Computed values

Calculations on TeSe<sub>2</sub> [C2, monoclinic] (at a temperature of 600 K) with r²SCAN+rVV10 yield a median heat-carrier speed in the most thermally conductive direction of 1.6 km s⁻¹ and a median lifetime of heat-carrying phonons along the direction of highest thermal conductivity of 4.6 ps.